Computed values

A Ta atom occupying a C lattice site (Ta_C) in zinc-blende SiC (off-centre Ta configuration with q = +1, phonon–electron scattering omitted) was studied in r2SCAN + T-matrix and Boltzmann transport (remark: this method missed its lab check on dopants that give free carriers; the defect's scattering is probably a little low; may not be converged in the phonon mesh), where its critical defect concentration for a 10% drop in κL at room temperature equals 1.1e+18 per cm³ and its critical defect concentration for a 50% drop in κL at room temperature equals 2.3e+19 per cm³.